First-principles data

With r2SCAN and r2SCAN+rVV10, we obtain for BaCdSbF (space group P4/nmm) a static dielectric constant of 17.